{"compound": "Hf4Zr2FeAs2", "space_group": "Amm2, no. 38", "system": "uniaxially strained by -2% along [010]", "method": "HSE12", "calculated VBM–CBM gap [eV]": 0.00}
{"compound": "Ni4CuSe8", "space_group": "F-43m, no. 216", "method": "HSE", "calculated VBM–CBM gap [eV]": 0.00}